Within PBE+D3(BJ), a freestanding sheet of Bi2Te3 (dibismuth tritelluride) (two layers, turned 180°, Te over a deeper Te) is found to have a binding energy of the two layers of 0.414 J/m².
Within HSE06@PBE, NaLiMgGeO4 [C2/m] (2 + 2 superlattice) is found to have a theoretical band gap of 4.82 eV.
ReO3-type molybdic anhydride [Pm-3m] was studied in LAK, where its energy of formation equals -2.06 eV per atom. Experiment gives MoO3 (phase not stated) a formation enthalpy of -745.6 kJ/mol (298 K, nonstoichiometric compound).
Y2GaN3 [P-3m1] was studied in PBE, where its hole mass (harmonic mean over directions) equals 0.530 m_e.
Within LDA, MgCdSi2P4 [I-4] is found to have a mean electron mass of 0.41 electron masses.
SrMnO3 [P63/mmc] was studied in r2SCAN, where its density equals 5.085 g/cm³, its mean distance to the nearest neighbour equals 2.063 Å, its lattice constant a equals 5.451 Å, its lattice constant c equals 4.837 Å and its mean distance from Sr to its 12 nearest neighbours equals 2.838 Å.
Within optB88-vdW, a freestanding sheet of InS (indium(II) sulfide) (two layers, turned 180°, S over S) is found to have a theoretical band gap of 1.23 eV.
Pb2Sn2S2TeSe [Pmm2] (1 + 1 superlattice) was studied in PBE, where its density equals 6.372 g/cm³, its mean distance to the nearest neighbour equals 2.897 Å, its lattice constant a equals 4.281 Å, its lattice constant b equals 6.163 Å, its lattice constant c equals 9.111 Å and its mean distance from Te to its 6 nearest neighbours equals 3.178 Å.
Within WC, Pd2GeSi [Pmc2_1] is found to have a density of states within about 0.4 eV of the Fermi level of 0.268 states/eV per atom.
Within r2SCAN, Nb2W4IrPt [Pm] is found to have a density of states within about 0.4 eV of the Fermi level of 0.943 states/eV per atom.
Within HSE06, a freestanding sheet of BiSbSeTe2 (remark: doubtful) is found to have an ionization potential of 5.37 eV.
Within HSE06, a freestanding sheet of FeBr2 (iron dibromide) (two layers, parallel, Br over a deeper Br) (remark: doubtful: this k-mesh is coarse for a metal) is found to have a work function of 5.36 eV.